DFT (PBEsol) predicts that HfScCu in P4/nmm, no. 129 has an elastic constant C33 of 137.7 GPa, an elastic constant C44 of 52.49 GPa, a Drude plasma energy (mean over directions) of 3.818 eV, a Drude plasma energy (in the basal plane) of 4.243 eV, a resistivity times mean free path, ρλ (mean over directions) of 10.78 10⁻¹⁶ Ω m² and a resistivity times mean free path, ρλ (in the basal plane) of 8.773 10⁻¹⁶ Ω m². hybrid DFT (HSE06) gives LaPdGa2Si in I4mm an elastic constant C33 of 147.1 GPa, an elastic constant C44 of 59.93 GPa, a Poisson's ratio (Hill average) of 0.282, a longitudinal speed of sound in a polycrystal of 4.762 km/s, a transverse speed of sound in a polycrystal of 2.624 km/s and an elastic Debye temperature of 324.0 K. SOGGA gives BaSr2InO in P4/mmm an elastic constant C33 of 74.09 GPa, an elastic constant C44 of 28.37 GPa, a Poisson's ratio (Hill average) of 0.252, a longitudinal speed of sound in a polycrystal of 3.738 km/s, a transverse speed of sound in a polycrystal of 2.152 km/s and an elastic Debye temperature of 232.7 K. DFT (PBEsol) gives Nb₄CSb₂P in P3̄m1, no. 164 an elastic constant C33 of 244.5 GPa, an elastic constant C44 of 111.2 GPa, a Poisson's ratio (Hill average) of 0.299, a longitudinal speed of sound in a polycrystal of 5.717 km/s, a transverse speed of sound in a polycrystal of 3.059 km/s and an elastic Debye temperature of 395.8 K.